DFT results

r²SCAN0 predicts that monoclinic ordered WS$_{1.25}$Se$_{0.75}$ in Pm, no. 6 (Pm order with 18% unlike pairs) (remark: doubtful: it includes the strain energy of another functional's geometry) has a relative energy taking the Pm atomic ordering with 25% unlike-species pairs as zero of 2.456 meV per atom.